Calculated properties

r2SCAN+rVV10 predicts that the reaction O-SiH3* + HCOOH → O-SiH2(O2CH)* + H2 (co-reactant's ligand exchange; following O-H* + SiH3(NiPr2) → O-SiH3* + HNiPr2; the grafted Si is bonded to one O of the surface) on hydroxylated α-cristobalite SiO$_{2}$(101) (single silanols, 4.9 OH/nm²) (lateral cell size 1.63 nm²) has an E$_{HOMO}$ − E$_{vac}$ of the slab after the reaction step with any gaseous product removed of -7.46 eV, a vacuum-referenced LUMO level of the slab after the step and desorption of any gaseous product of -1.61 eV and a μ$_{after}$ − μ$_{before}$ for the surface in this step (per cell, outward component, without any gaseous product) of 0.06 e Å.
r2SCAN+rVV10 gives the reaction Si-H* + Zr(NEtMe)4 → Si-NEtMe* + ZrH(NEtMe)3 (ligand's swap with surface hydrogen) on 2×1-reconstructed Si(100) surface with each dimer atom capped by a single hydrogen atom (lateral cell size 1.18 nm²) (remark: its k-points omit Γ, so the gap may be too wide) a position of the slab's highest filled level on the vacuum scale prior to the reaction step of -5.25 eV, an E$_{LUMO}$ of the slab vs. vacuum (before the step) of -3.56 eV, an E$_{HOMO}$ − E$_{vac}$ of the slab after the reaction step with any gaseous product removed of -4.79 eV and a vacuum-referenced LUMO level of the slab after the step and desorption of any gaseous product of -3.24 eV.
r2SCAN+rVV10 predicts that the etch step (*Ge)GeH3 + *Ge-H → *Ge + *Ge + GeH4(g) (GeH4 leaving, with a neighbour's H; once the site has reacted with 2 H2) on Ge(111), with one H on each top Ge atom (1.25 nm² cell) (remark: its k-points omit Γ, so the gap may be too wide; may include the relief of strain in an etched pit) has a vacuum-referenced energy of the slab's highest occupied state after reaction and desorption of any volatile product of -4.78 eV and an E$_{LUMO}$ − E$_{vac}$ of the slab (after the step, any gaseous product desorbed) of -4.38 eV.
r2SCAN+rVV10 predicts that the etch step (*GeH)(*Si)2SiH + F2(g) → (*GeH)(*Si)SiHF + *SiF (F2 breaking the Si-Si back bond) on Si$_{0.5}$Ge$_{0.5}$(100)-(2×1):H (one H per dimer atom) (target Si bound before the step to H at 1.49 Å, Ge at 2.46 Å and two Si neighbours at 2.35 and 2.36 Å, 2.36 Å bond severed, in-plane cell area 1.22 nm²) (remark: its k-points omit Γ, so the gap may be too wide; one random arrangement of the alloy) has a vacuum-referenced highest occupied eigenvalue of the slab prior to the step of -5.06 eV, an energy of the lowest unoccupied state of the initial slab, referenced to vacuum of -3.38 eV, a vacuum-referenced energy of the slab's highest occupied state after reaction and desorption of any volatile product of -5.32 eV and an E$_{LUMO}$ − E$_{vac}$ of the slab (after the step, any gaseous product desorbed) of -3.59 eV.
r2SCAN+rVV10 predicts that the etch step (*N)2(*NH)Si(CF3) + H2O(g) → (*N)2(*NH)Si(OH) + CHF3(g) (H2O replacing CF3) on (0001)-oriented β-Si$_{3}$N$_{4}$ covered by NH$_{2}$ and NH species at respective areal densities of 6.0 and 6.0 per nm² (1.50 nm² slab model) has a vacuum-referenced highest occupied eigenvalue of the slab prior to the step of -4.63 eV, an energy of the lowest unoccupied state of the initial slab, referenced to vacuum of -0.63 eV, a vacuum-referenced energy of the slab's highest occupied state after reaction and desorption of any volatile product of -4.49 eV and an E$_{LUMO}$ − E$_{vac}$ of the slab (after the step, any gaseous product desorbed) of -0.58 eV.